{"formula": "dichromium phosphide", "sg": "P-62m", "xc": "r2SCAN meta-GGA", "plasma frequency [eV]": 3.03, "rms Fermi velocity [×10⁵ m/s]": 2.85, "resistivity times mean free path [×10⁻¹⁶ Ω m²]": 18.2, "lowest plasma frequency [eV]": 1.75, "highest plasma frequency [eV]": 4.62, "resistivity times mean free path along best axis [×10⁻¹⁶ Ω m²]": 9.02}